Calculated properties

| crystal | symmetry | theory | result |
|---|---|---|---|
| NdCoGe3 | I4mm, #107 | r2SCAN meta-GGA | resistivity–mean free path product along the worst axis 22.4 ×10⁻¹⁶ Ω m² |
| Pd5In2Ge | Pbam, #55 | r2SCAN meta-GGA | resistivity–mean free path product along the worst axis 20.0 ×10⁻¹⁶ Ω m² |
| Y3Rh2PdSn3 | P-62m, #189 | r2SCAN meta-GGA | resistivity–mean free path product along the worst axis 36.8 ×10⁻¹⁶ Ω m² |
| Y3NS2 | P-3m1, #164 | r2SCAN meta-GGA | resistivity–mean free path product along the worst axis 17.8 ×10⁻¹⁶ Ω m² |
| MnIr3 | Cmmm, #65 | r2SCAN meta-GGA | resistivity–mean free path product along the worst axis 9.75 ×10⁻¹⁶ Ω m² |
| La2NiC4 | Ibam, #72 | r2SCAN meta-GGA | resistivity–mean free path product along the worst axis 41.8 ×10⁻¹⁶ Ω m² |
| Ba2AuHfSe5 | Cmc21, #36 | r2SCAN+rVV10 | resistivity–mean free path product along the worst axis 727 ×10⁻¹⁶ Ω m² |
| Ag7ZnGa2Sn2 | Cmmm, #65 | r2SCAN meta-GGA | resistivity–mean free path product along the worst axis 12.5 ×10⁻¹⁶ Ω m² |
| tungsten diarsenide (WAs2) | C2/m, #12 | r2SCAN meta-GGA | resistivity–mean free path product along the worst axis 39.3 ×10⁻¹⁶ Ω m² |
| Mg14HfAl | Amm2, #38 | r2SCAN meta-GGA | resistivity–mean free path product along the worst axis 21.4 ×10⁻¹⁶ Ω m² |
| Y3Mg2Pd3In | Amm2 | r2SCAN meta-GGA | resistivity–mean free path product along the worst axis 32.6 ×10⁻¹⁶ Ω m² |
| FeNiPt2 | P4/mmm | r2SCAN meta-GGA | resistivity–mean free path product along the worst axis 12.0 ×10⁻¹⁶ Ω m²; spin polarization of the current 36 % |